Simulation summary

Crystal  Space group  Case  Method  Result  observed
Ga2PAs  P-4m2  on the lattice of In2PAs  GFN1-xTB (tight binding)  shear modulus (Hill average) 25.25 GPa; Young's modulus (Hill average) 58.11 GPa; elastic constant C11 63.75 GPa; elastic constant C12 6.89 GPa; elastic constant C13 12.99 GPa; elastic constant C33 56.54 GPa  -
RhRu2Ag  P3m1  -  PET-OMat-S (machine-learned potential)  shear modulus (Hill average) 91.06 GPa; Young's modulus (Hill average) 236.1 GPa; elastic constant C11 374.0 GPa; elastic constant C12 135.9 GPa; elastic constant C13 102.1 GPa; elastic constant C33 322.6 GPa  -
CoCu  Pmm2  -  PET-OMat-S (machine-learned potential)  shear modulus (Hill average) 65.71 GPa; Young's modulus (Hill average) 174.6 GPa; Poisson's ratio (Hill average) 0.329; longitudinal speed of sound in a polycrystal 5.357 km/s; transverse speed of sound in a polycrystal 2.707 km/s; elastic Debye temperature 402.1 K  -
niobium monoarsenide  I41md  -  DFT (PBE)  shear modulus (Hill average) 83.15 GPa; Young's modulus (Hill average) 213.2 GPa; elastic constant C11 269.4 GPa; elastic constant C12 141.3 GPa; elastic constant C13 112.0 GPa; elastic constant C33 215.4 GPa  -
ordered Hg0.5Zn0.5Se  P3m1  P3m1 ordering, 38% unlike pairs  PET-MAD-S 1.6 (machine-learned potential)  shear modulus (Hill average) 19.41 GPa; Young's modulus (Hill average) 51.80 GPa; elastic constant C11 75.13 GPa; elastic constant C12 39.70 GPa; elastic constant C13 35.21 GPa; elastic constant C33 101.3 GPa  -
MgCu5S6  Cm  -  PET-OMat-S (machine-learned potential)  shear modulus (Hill average) 13.89 GPa; Young's modulus (Hill average) 39.24 GPa  -
cubic perovskite cesium cadmium tribromide  -  -  DFT (PBEsol)  shear modulus (Hill average) 13.65 GPa; Young's modulus (Hill average) 35.52 GPa; elastic constant C11 54.39 GPa; elastic constant C12 17.45 GPa; elastic constant C44 11.13 GPa  CsCdBr3 (P63/mmc): shear modulus = 7.7 GPa (G66, approximate)
Nowotny–Juza lithium zinc arsenide  -  -  rSCAN  shear modulus (Hill average) 46.77 GPa; Young's modulus (Hill average) 111.7 GPa; elastic constant C11 115.1 GPa; elastic constant C12 33.75 GPa; elastic constant C44 51.32 GPa  -